Simulation summary

At the DFT (PBEsol) level, La2Ni(011) surface (space group Pnma) (non-spin-polarized) shows a work function of 2.60 eV.
According to r2SCAN meta-GGA, Gd3Zn11(101) surface (space group Immm) has a work function of 3.94 eV.
According to r2SCAN meta-GGA, Co4Ir(121) surface (space group I4/m) has a work function of 5.14 eV.
According to r2SCAN meta-GGA, CoIr2Te6(001) surface (space group C2/m) has a work function of 4.71 eV.
At the r2SCAN meta-GGA level, Zr2Al(103) surface (space group I4/mcm) shows a work function of 3.68 eV.
According to r2SCAN meta-GGA, Y3Pt4Si4(101) surface (space group Immm) has a work function of 2.96 eV.
According to r2SCAN meta-GGA, the (0001) surface of Pr2Rh3Ge (space group R-3m) has a work function of 2.67 eV.
According to r2SCAN meta-GGA, NbPdB(102) surface (space group Pnma) has a work function of 4.81 eV.
According to r2SCAN+rVV10, Ca3Ag3Zn8(012) surface (space group Immm) has a work function of 3.57 eV.
According to r2SCAN meta-GGA, Zr2Co2In(100) surface (space group P4/mbm) has a work function of 3.66 eV.
At the r2SCAN meta-GGA level, Pd5AlP(312) surface (space group P4/mmm) shows a work function of 4.54 eV.
According to r2SCAN meta-GGA, BaAu4Zn6(11-20) surface (space group P-6m2) has a work function of 3.89 eV.
According to DFT (PBEsol), the (101) surface of ZrNiGe2 (space group P4/nmm) (no spin) has a work function of 4.75 eV.
According to r2SCAN+rVV10, GaZr3N4(110) surface (space group Pm-3m) has a work function of 2.65 eV.
According to r2SCAN+rVV10, ErTl7(113) surface (space group P4/mmm) has a work function of 3.81 eV.
At the DFT (PBEsol) level, Sc2Zr3N4(10-14) surface (space group P-3m1) shows a work function of 2.77 eV.
At the r2SCAN+rVV10 level, Y3GaO(130) surface (space group Cmcm) shows a work function of 3.31 eV.
At the r2SCAN meta-GGA level, Hf3Nb2B6(081) surface (space group Cmmm) shows a work function of 4.41 eV.
According to r2SCAN meta-GGA, MgCo2Ge2(001) surface (space group I4/mmm) (non-spin-polarized) has a work function of 3.38 eV.
According to r2SCAN meta-GGA, HfTe4(110) surface (space group P4/mcc) has a work function of 4.54 eV.
According to r2SCAN meta-GGA, VCoGe(101) surface (space group Pnma) has a work function of 4.21 eV.
At the r2SCAN meta-GGA level, the (01-11) surface of Ti9C2O4 (space group P-3c1) shows a work function of 3.00 eV.
According to r2SCAN meta-GGA, LaHgGa(11-22) surface (space group P-6m2) has a work function of 3.16 eV.
According to DFT (PBEsol), NbMo2O6(110) surface (space group P42/mnm) has a work function of 5.00 eV.